Simulation summary

Task: estimate the RPBE ΔSCF on r2SCAN+rVV10 geometries result for a surface Rh atom (bonded to 9 Rh, and to 2 C and Ru of the adsorbate; 0.3 Å above the adsorbate-free surface's top heavy atom) beside intact adsorbed Ru(EtCp)2 on clean Rh(111) (at a coverage of 1.01/nm²) (remark: its lab check passed, but had no case like this; partly dissociated, with a bond stretched by over 18%).
Answer: Rh 3d5/2 core-level binding energy relative to EF (calibrated against one experimental peak) 307.06 eV and Rh 3d5/2 relative binding energy (substrate line set to zero) -0.16 eV